First-principles data

formula & symmetry & case & functional & remark & result \\
\hline
diphosphorus pentasulfide & No. 43 & - & DFT-HSE06 & - & theoretical E_gap 2.51 eV \\
ruthenium monosilicide & No. 198 & lattice fixed to that of CoSi & PET-MAD-S 1.6 (machine-learned potential) & without LO-TO splitting & highest-frequency Γ mode without LO–TO splitting 576 1/cm \\
Pd4GeTi & P-6m2 & at 9 GPa & MACE-MPA-0 (machine-learned potential) & - & average volume per atom 14.6 Å3/atom \\
Sr2TiRuO6 & No. 123 & lattice fixed to that of Ba2TiRuO6 & DFT-PBEsol & - & magnetization M 0.01 μB/atom \\
La2FeAlO6 & No. 123 & under 20 GPa pressure & DFT-PBEsol & doubtful & magnetization M 0.22 μB/atom \\
MgZnPI & No. 156 & under 4 GPa pressure & DFT-PBEsol & - & frequency of the lowest Γ-point optical mode (negative values denote imaginary frequencies) 56.24 1/cm \\
Ti4C3 & No. 166 & +1.5% (10-10) biaxial strain & DFT-PBEsol & - & average volume per atom 12.5 Å3/atom \\
ordered Ga0.75Al0.25As & No. 8 & - & DFT-PBEsol & without LO-TO splitting & highest-frequency Γ mode without LO–TO splitting 358 1/cm \\